Within rMS-RPBEl, Ta substituting for Zr in ScZrAl [I4mm] (1 in 9) (remark: doubtful: it includes the strain energy of another functional's geometry) is found to have a substitution energy of 0.75 eV. Within vdW-DF2, a (10-10)-oriented surface of Y6FeSn2 [P-62m, #189] (20.9 Å film) (remark: doubtful: it includes the strain energy of another functional's geometry) is found to have a surface energy of 0.98 J/m2. Within LDA, a (110)-oriented surface of ScNbCo2Sb2 [Pmn21, #31] (11.3 Å film) (remark: doubtful: it includes the strain energy of another functional's geometry) is found to have a surface energy of 2.40 J/m2. Within r2SCAN, a (10-11)-oriented surface of Ta2W3 [R-3m, #166] (15.0 Å film) is found to have a work function of 3.55 eV. An isolated sheet of TiGeTe4 [Cmc21, #36] (1 layer) was studied in r2SCAN+D3(BJ), where its formation energy equals -0.34 eV/atom. Within r2SCAN+rVV10, Fe substituting for V in 1T-VS2 [P-3m1] (11.1% Fe) (remark: doubtful: the run may have ended in a false, metastable or unconverged electronic or spin state) is found to have a density of states within about 0.4 eV of the Fermi level of 0.291 states/eV per atom, a spin polarisation near the Fermi level of 48.51 %, a net spin moment of the cell of 7.986 μB and a largest spin moment on one atom of 1.313 μB. Within PBEsol, Zr4Zn2InGa [Cmmm, #65] is found to have a density of states within about 0.4 eV of the Fermi level of 0.711 states/eV per atom and an energy of mixing from Zr2ZnIn and Zr2ZnGa in the I4/mmm structure of 9.370 meV/atom. Within rVV10, an isolated sheet of TiMoSe4 [Cm, #8] (1 layer) is found to have a formation energy of -0.62 eV/atom. Within r2SCAN, a thin film exposing the (001) face of Ni5SnAs2 (about 11 Å thick (on the ordered crystal's own axes), with Sb for the outermost As) is found to have a density of states within about 0.2 eV of the Fermi level of 0.612 states/eV per atom. A (100)-oriented surface of TaMoO4 [Cmmm, #65] (6.9 Å film) was studied in BEEF-vdW, where its work function equals 4.51 eV. A neutral magnesium vacancy (VMg) (site 2 of 2) in Mg3MnO4 [Cmmm, #65] (32-atom cell) was studied in rVV10+U, where its net spin moment of the cell equals 0.000 μB and its largest spin moment on one atom equals 4.613 μB. Within PBEsol+DMFT, the (11-20) surface of VTi3C3N [R3m] (4.5 Å film) is found to have a largest lasting moment of a d shell in the paramagnet of 0.133 μB, a largest instantaneous moment of a d shell of 1.766 μB and a mass enhancement of the quasiparticles of 1.137. Within r2SCAN, Nb2CN [P-6m2] is found to have a lattice constant a of 3.004 Å and a lattice constant c of 17.19 Å. PbO2 [Pnma] was studied in r2SCAN+SOC, where its density of states within about 0.4 eV of the Fermi level equals 0.538 states/eV per atom. Antimony replacing tin (SbSn) in Mn3GeSn2 [P6/mmm, #191] (1 in 12) was studied in r2SCAN, where its density of states within about 0.4 eV of the Fermi level equals 0.461 states/eV per atom, its spin polarisation near the Fermi level equals -15.45 %, its net spin moment of the cell equals 45.52 μB and its largest spin moment on one atom equals 2.856 μB. Within r2SCAN, a (110)-oriented surface of ZrGe [Pnma, #62] (5.1 Å film) is found to have a mean distance to the nearest neighbour of 2.658 Å, a distance between the film's outermost nuclei of 3.716 Å and a shortest distance between two atoms of 2.543 Å. A neutral V-on-S antisite in Na2SVO4F3 [P-1] (44-atom cell) was studied in r2SCAN, where its net spin moment of the cell equals 7 μB and its largest spin moment on one atom equals 1.593 μB. Within sX-LDA, a (10-10)-oriented surface of ZnSnF6 [R-3, #148] (6.0 Å film) is found to have a calculated band gap of 4.74 eV. Within MS1, a neutral silver vacancy (Vac_Ag) in AgCu2VSe4 [P-42m, #111] (32-atom cell, from the pure elements) (remark: doubtful: it includes the strain energy of another functional's geometry) is found to have a formation energy of 0.66 eV. Within BEEF-vdW, a (10-10)-oriented surface of CoCuSn6 [R-3, #148] (3.5 Å film) is found to have a density of states within about 0.2 eV of the Fermi level of 0.555 states/eV per atom. Neutral interstitial titanium (Ti_i) in Ti6N [P-31m, #162] (28-atom cell, N-rich) was studied in SG4 (remark: doubtful: it includes the strain energy of another functional's geometry), where its formation energy equals 3.13 eV. Within LDA, a (110)-oriented surface of Ca3PbH2 [Cmcm, #63] (20.8 Å film) (remark: doubtful: it includes the strain energy of another functional's geometry) is found to have a surface energy of 0.93 J/m2. SrCoNi2 [R-3m] was studied in LDA, where its net magnetic moment equals 0.47 μB/atom. Scandium replacing copper (ScCu) in β-CuCNS [P63mc, #186] (1 in 8) was studied in PBEsol, where its net spin moment of the cell equals 1.999 μB and its largest spin moment on one atom equals 0.511 μB. Tantalum replacing nickel (TaNi) (14-fold site) in Ti3Ni4 [R-3, #148] (1 in 16) was studied in rSCAN, where its density of states within about 0.4 eV of the Fermi level equals 0.918 states/eV per atom. Within r2SCAN, a neutral tin vacancy (VSn) in Rb2Sn2O3 [R-3m, #166] (28-atom cell) is found to have a mean outward shift of the defect site's first shell of neighbours of 0.256 Å and a largest shift of a host atom of 0.388 Å. A (101)-oriented surface of RuAl8 [I4/mmm, #139] (14.2 Å film) was studied in HSE12s, where its calculated band gap equals 0.00 eV. A (001)-oriented surface of NiCu [C2/m, #12] (3.8 Å film) was studied in PBEsol, where its surface energy equals 2.06 J/m2. The (11-20) surface of NiAgCu3 [R3m] (3.9 Å film) was studied in r2SCAN, where its largest spin moment on one atom equals 0.795 μB. Within r2SCAN, hafnium replacing aluminum (HfAl) in chalcopyrite AgAlTe2 (1 in 10) is found to have a net spin moment of the cell of 1 μB and a largest spin moment on one atom of 0.553 μB. Within rVV10, a sheet of SbSeCl [P3m1] (4 layers) (remark: doubtful) is found to have a work function of 4.57 eV. MgZn2S2Se [Imm2] was studied in r2SCAN, where its volume equals 21.6 Å³/atom.